Simulation summary

[DFT-LDA] Bi3AsSe3 in P21/m, (010) surface, 10.5 Å film (remark: doubtful: it includes the strain energy of another functional's geometry): surface energy σ = 0.62 J m⁻²
[GGA-PBEsol] MgSc3In2 in No. 123, (110)-oriented surface, film thickness 10.0 Å: surface energy σ = 1.18 J m⁻²
[MS0] Mg4Ir2GeSi in No. 187, (11-20)-oriented surface, film thickness 10.5 Å (remark: doubtful: it includes the strain energy of another functional's geometry): surface energy σ = 1.46 J m⁻²
[EAM (force field)] NiAu4Ag in P4/mmm, (101) surface, 11.1 Å film: surface energy σ = 1.22 J m⁻²
[r²SCAN+rVV10] Sr3BeN2O in No. 123, (110)-oriented surface, film thickness 10.6 Å: surface energy σ = 0.74 J m⁻²
[GGA-PBEsol] RuPSe in No. 14, (010)-oriented surface, film thickness 8.9 Å: surface energy σ = 1.41 J m⁻²
[HSE06 hybrid DFT] InBi in No. 59, (010)-oriented surface, film thickness 14.1 Å (remark: doubtful: it includes the strain energy of another functional's geometry): surface energy σ = 0.40 J m⁻²
[MS-PBEl] SrLaSi4 in No. 119, (100)-oriented surface, film thickness 6.6 Å (remark: doubtful: it includes the strain energy of another functional's geometry): surface energy σ = 0.88 J m⁻²
[GGA-PBEsol] Y4InSnC2 in No. 187, (11-20)-oriented surface, film thickness 3.6 Å: surface energy σ = 1.03 J m⁻²
[GGA-PBEsol] La5As4Bi in No. 166, (11-20)-oriented surface, film thickness 4.4 Å: surface energy σ = 0.95 J m⁻²
[r2SCAN meta-GGA] NbRu2Fe in No. 123, (110)-oriented surface, film thickness 11.0 Å: surface energy σ = 2.44 J m⁻²
[vdW-DF-cx] Ni3CuAl2 in P4/mmm, (101) surface, 8.2 Å film (remark: doubtful: it includes the strain energy of another functional's geometry): surface energy σ = 2.53 J m⁻²
[HISS] Sc5S2 in No. 15, (001)-oriented surface, film thickness 12.4 Å (remark: doubtful: it includes the strain energy of another functional's geometry): surface energy σ = 1.32 J m⁻²
[GGA-PBEsol] Fe5NiAl6 in No. 65, (010)-oriented surface, film thickness 18.1 Å: surface energy σ = 2.34 J m⁻²
[r2SCAN meta-GGA] TiPdZn2 in No. 216, (110)-oriented surface, film thickness 10.8 Å: surface energy σ = 1.64 J m⁻²
[r²SCAN+D3(BJ)-ATM+SOC] Au2Cu2SnSb in No. 107, (100)-oriented surface, film thickness 6.2 Å: surface energy σ = 1.00 J m⁻²
[HSEsol] Y4RuIr2 in No. 166, (10-11)-oriented surface, film thickness 8.1 Å (remark: doubtful: it includes the strain energy of another functional's geometry): surface energy σ = 1.50 J m⁻²
[HSE06 hybrid DFT] TlCuTiTe3 in No. 11, (010)-oriented surface, film thickness 5.8 Å (remark: doubtful: it includes the strain energy of another functional's geometry): surface energy σ = 0.39 J m⁻²
[r2SCAN meta-GGA] PdAu8Zn6 in No. 148, (0001)-oriented surface, film thickness 10.6 Å: surface energy σ = 0.81 J m⁻²
[mBEEF] FrCdP in P4/nmm, (100) surface, 15.7 Å film (remark: doubtful: it includes the strain energy of another functional's geometry): surface energy σ = 0.34 J m⁻²
[GGA-PBEsol] NiCr2S4 in No. 12, (001)-oriented surface, film thickness 10.3 Å: surface energy σ = 1.31 J m⁻²
[GGA-PBEsol] ScZr3Cu4 in No. 123, (110)-oriented surface, film thickness 6.8 Å: surface energy σ = 1.69 J m⁻²
[GGA-PBEsol] Hf2Zr3C2N3 in No. 139, (001)-oriented surface, film thickness 11.4 Å: surface energy σ = 1.44 J m⁻²
[HSE06 hybrid DFT] La2Pd6Zn in No. 164, (0001)-oriented surface, film thickness 11.7 Å (remark: doubtful: it includes the strain energy of another functional's geometry): surface energy σ = 0.91 J m⁻²
[HSE06 hybrid DFT] ZrTiAg in No. 107, (100)-oriented surface, film thickness 9.3 Å (remark: doubtful: it includes the strain energy of another functional's geometry): surface energy σ = 1.92 J m⁻²
[PET-OMAD-S (machine-learned potential)] ScCuGe in No. 189, (10-10)-oriented surface, film thickness 22.3 Å: surface energy σ = 1.77 J m⁻²
[HSE06 hybrid DFT] Mg4CuO5 in I4/mmm, (110) surface, 8.4 Å film (remark: doubtful: it includes the strain energy of another functional's geometry): surface energy σ = 0.78 J m⁻²
[GGA-PBEsol] Cs2TcBr6 in No. 225, (110)-oriented surface, film thickness 7.4 Å: surface energy σ = 0.11 J m⁻²
[HSE06 hybrid DFT] Cd2SiO4 in No. 70, (001)-oriented surface, film thickness 14.8 Å: surface energy σ = 0.85 J m⁻²
[MACE-MPA-0 (machine-learned potential)] KNO2 in No. 14, (001)-oriented surface, film thickness 6.7 Å: surface energy σ = 0.14 J m⁻²
[DFT-LDA] RbK3Na2As2 in P3m1, (11-20) surface, 5.3 Å film (remark: doubtful: it includes the strain energy of another functional's geometry): surface energy σ = 0.27 J m⁻²
[optB86b-vdW] Sc2RhZn in No. 225, (110)-oriented surface, film thickness 9.2 Å (remark: doubtful: it includes the strain energy of another functional's geometry): surface energy σ = 1.52 J m⁻²